Simulation summary

## C5H5NO4S (P212121)
r2SCAN+rVV10 results
average Bader volume of C: 9.3 Å3
average Bader volume of H: 3.8 Å3
average Bader volume of O: 16.6 Å3
average Bader volume of N: 13.5 Å3
average Bader volume of S: 4.9 Å3

## orthorhombic GaNaH4 (Cmcm, no. 63)
r²SCAN results
average Bader volume of Na: 10.0 Å3
average Bader volume of Ga: 16.4 Å3
average Bader volume of H: 12.9 Å3

## SrMgNiGa (R3m)
r²SCAN results
average Bader volume of Sr: 23.0 Å3
average Bader volume of Mg: 13.8 Å3
average Bader volume of Ni: 28.8 Å3
average Bader volume of Ga: 27.4 Å3

## Zr2Ru6C (Fm-3m)
r²SCAN results
average Bader volume of Zr: 12.0 Å3
average Bader volume of Ru: 16.0 Å3
average Bader volume of C: 7.4 Å3

## monoclinic HgKRbBr4 (P21/m, no. 11)
r2SCAN+rVV10 results
average Bader volume of Rb: 29.3 Å3
average Bader volume of K: 22.2 Å3
average Bader volume of Hg: 25.3 Å3
average Bader volume of Br: 42.4 Å3

## Ba4AuSe3 (Pm-3m)
r2SCAN+rVV10 results
average Bader volume of Ba: 28.8 Å3
average Bader volume of Au: 44.1 Å3
average Bader volume of Se: 43.4 Å3

## Pr2Cr3Co14 (R-3m)
r²SCAN results
average Bader volume of Pr: 18.5 Å3
average Bader volume of Cr: 10.9 Å3
average Bader volume of Co: 13.3 Å3

## tetragonal AlGa2Zr (I-4m2, no. 119)
r²SCAN results
average Bader volume of Zr: 15.3 Å3
average Bader volume of Ga: 19.6 Å3
average Bader volume of Al: 14.6 Å3

## orthorhombic Zn4Au2La (Cmmm, no. 65)
r²SCAN results
average Bader volume of La: 22.6 Å3
average Bader volume of Au: 24.9 Å3
average Bader volume of Zn: 15.0 Å3

## cubic Sn12Pd4Ba (Im-3, no. 204)
r²SCAN results
average Bader volume of Ba: 27.3 Å3
average Bader volume of Pd: 22.0 Å3
average Bader volume of Sn: 26.2 Å3

## monoclinic Zr3CrIn3S8 (P21/m, no. 11)
r²SCAN results
average Bader volume of In: 29.4 Å3
average Bader volume of Cr: 10.0 Å3
average Bader volume of Zr: 12.8 Å3
average Bader volume of S: 26.8 Å3

## orthorhombic Ga3Rh2Ca3 (Pnma, no. 62)
r²SCAN results
average Bader volume of Ca: 15.0 Å3
average Bader volume of Rh: 27.6 Å3
average Bader volume of Ga: 24.6 Å3

## CaHf2Pt2 (I4/mmm)
r²SCAN results
average Bader volume of Ca: 14.9 Å3
average Bader volume of Hf: 16.1 Å3
average Bader volume of Pt: 33.0 Å3

## orthorhombic Sn3Ni5Sr (Cmcm, no. 63)
r²SCAN results
average Bader volume of Sr: 19.5 Å3
average Bader volume of Ni: 15.0 Å3
average Bader volume of Sn: 22.1 Å3

## monoclinic LaAu2S4O16 (C2/m, no. 12)
r²SCAN results
average Bader volume of La: 18.6 Å3
average Bader volume of Au: 20.6 Å3
average Bader volume of S: 3.5 Å3
average Bader volume of O: 15.1 Å3

## Y4NiAl12 (Im-3m)
r²SCAN results
average Bader volume of Y: 15.8 Å3
average Bader volume of Ni: 26.4 Å3
average Bader volume of Al: 18.7 Å3

## tetragonal Mn4Ho8Ba5O21 (I4/m, no. 87)
r2SCAN+U results
average Bader volume of Ba: 23.3 Å3
average Bader volume of Ho: 12.8 Å3
average Bader volume of Mn: 10.1 Å3
average Bader volume of O: 13.6 Å3

## LiHgO (C2/m)
r2SCAN+rVV10 results
average Bader volume of Li: 3.2 Å3
average Bader volume of Hg: 24.4 Å3
average Bader volume of O: 14.9 Å3

## cubic Bi12Ir4Ba (Im-3, no. 204)
r2SCAN+rVV10 results
average Bader volume of Ba: 27.2 Å3
average Bader volume of Ir: 23.8 Å3
average Bader volume of Bi: 28.9 Å3

## tetragonal W2TiB2 (P4/mbm, no. 127)
r²SCAN results
average Bader volume of Ti: 8.5 Å3
average Bader volume of W: 14.5 Å3
average Bader volume of B: 9.4 Å3

## cubic HfRu2Ge (Fm-3m, no. 225)
r²SCAN results
average Bader volume of Ru: 17.1 Å3
average Bader volume of Hf: 11.8 Å3
average Bader volume of Ge: 14.0 Å3

## triclinic Ga3InAu2 (P-1, no. 2)
r²SCAN results
average Bader volume of Au: 24.0 Å3
average Bader volume of In: 19.5 Å3
average Bader volume of Ga: 16.3 Å3

## SrV2As2 (I4/mmm)
r²SCAN results
average Bader volume of Sr: 19.2 Å3
average Bader volume of V: 12.9 Å3
average Bader volume of As: 29.1 Å3

## monoclinic Sn2Au7Ag3 (P2/m, no. 10)
r²SCAN results
average Bader volume of Ag: 17.0 Å3
average Bader volume of Au: 20.9 Å3
average Bader volume of Sn: 20.3 Å3